First-principles data

HSE06 predicts that an O vacancy near the interface of Al2O3 on In-terminated InP(001) (0.1 Å into the amorphous Al2O3 from interface 1, the upper cation-terminated (001) face of InP against Al2O3, at a site bonded to 1 Al + 2 In) (remark: one site in one model; a metastable level; includes a wider rearrangement of the stack; not converged with the cell's size; this method missed its lab check; includes rebonding) has a trap energy ET − Ev in InP band-edge reference, vertical transition +1 → 0 of 1.17 eV, a lattice relaxation energy following the vertical +1 → 0 transition of 0.96 eV and a mass-weighted structural difference between the equilibrium geometries in charge states +1 and 0 of 11.5 amu^½ Å.
r²SCAN gives a nearest-neighbor Hf_Al–N_O pair in α-Al2O3 in R-3c (ground-state configuration in each charge state) (remark: the supercell may bias an open shell's anisotropy; not checked against measurements) a min eig(Pij), elastic dipole tensor, q = +1, EF − E_VBM = 0 (positive for expansion) of 15.8 eV, an intermediate principal value of the elastic dipole tensor (positive = expansive) for charge state +1, Fermi level at the VBM of 18.8 eV and a largest eigenvalue of the defect force-dipole tensor at charge +1, with the Fermi level at the valence band edge (positive when the defect expands the lattice) of 23.8 eV.